Simulation summary

* ordered Sr₀.₂Ca₀.₈S (C2/m), (100) slab, film 5.8 angstroms in thickness: PET-MAD-S 1.6 (machine-learned potential) surface energy 1.38 J/m²
* Sr3Zn8Ga3 (C2/m), neutral B interstitial, 28-atom cell: GGA-PBEsol density of states within about 0.4 eV of the Fermi level 0.413 states/eV per atom
* Au₆Ag₂Zn₃ (C2/m), (100) slab, film 9.2 angstroms in thickness: optB88-vdW calculated band gap 0.00 eV
* Hf4ZrSe10 (C2/m), sheet, 2 layers: r²SCAN ionization energy 5.85 eV